We ran mBJ on Pb₂Mg₂As₂O₈ClF (C2) and found that its electron effective mass is 1.68 m_e.
When a neutral vacancy on the As sublattice (V_As) (site 2 of 7) in In₄Ga₃As₇ (P1) (28-atom cell) is calculated with DFT (r2SCAN) (remark: doubtful), the net spin moment of the cell is 0.333 μB and the largest spin moment on one atom is 0.058 μB.
When Pt₃Pd₇ (C2/m) is calculated with hybrid DFT (HSE06) (remark: doubtful: it includes the strain energy of another functional's geometry), the formation energy is -0.03 eV/atom.
We ran hybrid DFT (HSE06) on the (100) surface of GdCuGa3 (I4mm) (4.1 Å film) and found that its spin polarisation near the Fermi level is -22.38 % and its largest spin moment on one atom is 7.146 μB.
We ran HSE12s on Sc₂LiAl₂ (P4/mbm) and found that its density of states within about 0.4 eV of the Fermi level is 0.586 states/eV per atom.
When a slab cut parallel to the (101̄0) plane of WCr₂ (about 8 Å thick, with V for the outermost Cr) is calculated with DFT (r2SCAN), the calculated band gap is 0.00 eV.
When a neutral Cu self-interstitial (Cuᵢ) in CuPS (Pnma) (24-atom cell, from the pure elements) is calculated with hybrid DFT (HSE06) (remark: doubtful: it includes the strain energy of another functional's geometry), the formation energy is 1.75 eV.
We ran hybrid DFT (HSE06) on the (110) Rh₄NiIn₅ surface (P4/mmm) (8.8 Å film) and found that its density of states within about 0.2 eV of the Fermi level is 0.424 states/eV per atom.